Simulation summary

Crystal & System & Method & Remark & Result \\
\hline
gas-phase protolysis Sc(Me-amd)Cp2 + N2H4 → Sc(NH2NH)Cp2 + HMe-amd & HMe-amd: N,N'-dimethylacetamidine, Me-amd: N,N'-dimethylacetamidinate & ωB97M-V//ωB97X-D3(BJ) & - & Eckart tunneling factor at the highest transition state (100 °C) 1; Eckart tunneling factor at the highest transition state (200 °C) 1; Eckart tunneling factor at the highest transition state (300 °C) 1; Eckart tunneling factor at the highest transition state (400 °C) 1 \\
the gas-phase dissociative ionization e⁻ + BMe2(dmae) → BMe2⁺ + dmae + 2 e⁻ & dmae: 2-dimethylaminoethoxo & PBE0-D3(BJ)//ωB97X-D3(BJ) & not checked against measurements & thermochemical threshold energy at 0 K 11.67 eV \\
GaAs & interstitial C atom (C_i), net spin 1 μB at charge +1 and 2 μB at charge 0, in a metastable form at charge +1 & HISS & the spin is unsure & mass-weighted displacement ΔQ between the charge states (+1/0) 1.60 amu^½ Å; largest displacement of an atom between the charge states (+1/0) 0.07 Å \\
hafnon (HfSiO4) & Ti–F complex (Ti_Hf–F_O), charge -1, spin 1, about Cs symmetry, nucleus: F with 1 Si at 1.65 Å and 1 Hf at 2.24 Å, part of the defect, 2.75 Å from the atom with the most spin & HSE & in a test radical the isotropic part was over 25% off the all-electron value & principal ¹⁹F hyperfine value (smallest in size) 129 MHz; principal ¹⁹F hyperfine value (middle in size) 130 MHz; principal ¹⁹F hyperfine value (largest in size) 162 MHz; core-polarization part of the isotropic ¹⁹F hyperfine coupling -2.89 MHz \\